Simulation summary

trigonal Nb<sub>2</sub>Se<sub>3</sub> (space group P3m1); r²SCAN+rVV10; exfoliation energy (E<sub>exf</sub>) 24.7 meV/Å²; E<sub>exf</sub> per atom 51 meV/atom; density of states D(E<sub>F</sub>) of the free-standing layer 0.38 per eV per atom; vacuum level difference between the two sides of the monolayer 0.19 eV; net magnetic moment of the monolayer 0.29 μB per formula unit
orthorhombic HfCrP (space group Pnma), neutral phosphorus monovacancy (V<sub>P</sub>), phosphorus-rich environment; r2SCAN; E<sub>f</sub> 4.56 eV